{"formula": "CdGaSbS", "sg": "R3m", "case": "neutral Cd vacancy, Cd-rich", "xc": "r2SCAN+rVV10", "ΔE_f [eV]": 1.9}
{"formula": "Al2Ca4Si2O11", "sg": "C2", "xc": "HSE06 hybrid DFT", "theoretical band gap [eV]": 6.6}